Calculated properties

* Fe5Co3NiPd (Cm): DFT-PBEsol d_min(Pd–first shell) 2.474 Å, distance from palladium to the furthest atom in its first coordination sphere 2.830 Å
* In4Pd6SnPb (C2/m): DFT-r2SCAN d_min(Pd–first shell) 2.738 Å, distance from palladium to the furthest atom in its first coordination sphere 3.579 Å
* CoPdNi4 (C2/m): DFT-PBEsol d_min(Pd–first shell) 2.527 Å, distance from palladium to the furthest atom in its first coordination sphere 2.557 Å
* PdNb2Te6 (C2/m): r²SCAN+rVV10 d_min(Pd–first shell) 2.622 Å, distance from palladium to the furthest atom in its first coordination sphere 2.640 Å